First-principles data

formula; symmetry; theory; remark; highest Γ-point phonon frequency [1/cm]
AuGaSe2; P-3m1; PET-OMat-S (machine-learned potential); without LO-TO splitting; 153